DFT results

Formula	Space group	System	Theory	Remark	Result
Ba$_{2}$RuInO$_{6}$	No. 225	(111) biaxial strain, ε$_{∥}$ = +1.5%, ε$_{⊥}$ = 0	B1WC	not the ground state	calculated energy band gap 2.1 eV
GeTe$_{3}$	No. 123	-	LDA	doubtful	density of electronic states g(E) within roughly 0.2 eV on either side of the Fermi level 0.399 states/eV per atom; average v$_{F}$ 10.85 10⁵ m/s
MgCdSSe	P63mc	-	r2SCAN	-	calculated energy band gap 1.9 eV
Be$_{2}$ZnSe$_{2}$Te	No. 119	-	PBEsol	-	K$_{0}$ 67 GPa
Cd$_{4}$BeTe$_{5}$	No. 160	-	r2SCAN	-	lowest zone-centre optic mode frequency (negative when imaginary) 21.79 cm⁻¹
half-Heusler TiPtGe	-	(110) biaxial strain, ε$_{∥}$ = +3%, ε$_{⊥}$ = 0	TPSS	-	calculated energy band gap 0.7 eV
V$_{2}$Pd$_{5}$Pt	No. 139	-	vdW-DF2	not the ground state	total magnetic moment per atom 0.3 μB/atom
dihafnium sulfide (Hf$_{2}$S)	No. 194	-1.2% [11$\bar{2}$0] uniaxial strain	HSE06	-	calculated energy band gap 0.0 eV
ordered Ta$_{0.25}$Nb$_{0.75}$Cr$_{2}$	No. 115	-	PET-OMat-S (machine-learned potential)	-	polycrystalline transverse sound velocity 2.713 km/s; Debye temperature derived from elastic moduli 378.0 K
Zr$_{4}$LiAg	No. 123	-	GAM	-	atomic volume 21 Å³ per atom
BaRh3B2	P6/mmm	+2% biaxial strain in the (0001) plane, other dimensions held	optB88-vdW	-	density of electronic states g(E) within roughly 0.2 eV on either side of the Fermi level 0.303 states/eV per atom; E(ε) − E(0) 13.89 meV atom⁻¹; average in-plane normal stress (+ tensile, − compressive) 7.566 GPa
HfAuGa	F-43m	-	LMBJ	-	average electron effective mass 0.42 m_0